DFT results

Compound, Space group, Method, Result
BP, R3m, "r2SCAN, averaged at 300 K", mean hole mass 0.418 mₑ
SrTa2N4, P2/c, "r2SCAN+rVV10, averaged at 300 K", mean hole mass 0.46 mₑ
Hg2SnSe4, I-4, "r2SCAN+rVV10, averaged at 300 K", mean hole mass 0.61 mₑ
Ba2SrTeO6, R-3, "a calculation of effective masses (r2SCAN on HSE06's structure, without spin-orbit coupling)", mean hole mass 4.27 mₑ; density-of-states mass of the electrons 0.48 mₑ; electron mass in the lightest direction 0.48 mₑ; electron mass in the heaviest direction 0.50 mₑ; electrons' distance to the next band at their edge 1.31 eV; density-of-states mass of the holes 10.54 mₑ